| formula | symmetry | case | theory | result |
|---|---|---|---|---|
| Ga4AsPSb2 | P-1, No. 2 | - | MACE-MPA-0 (machine-learned potential) | volume 20.9 Å³/atom |
| NiBiSe | P213 | (001) surface, 12.3 Å film | DFT (LDA) | work function 4.61 eV |
| Cs6OTe2 | P-3, No. 147 | substitutional selenium impurity at the tellurium site, 1/6 substitution | DFT (r2SCAN) | lattice constant a 8.209 Å; lattice constant c 6.562 Å; mean distance from the doped site to its 12 nearest neighbours 4.011 Å; change in volume per atom -1.607 % |
| americium antimonide AmSb | R-3m, No. 166 | substitutional lead impurity at the antimony site, 1/14 substitution | DFT (LDA) | density of states within about 0.4 eV of the Fermi level 2.301 states/eV per atom; net spin moment of the cell 0.000 μB; largest spin moment on one atom 6.150 μB |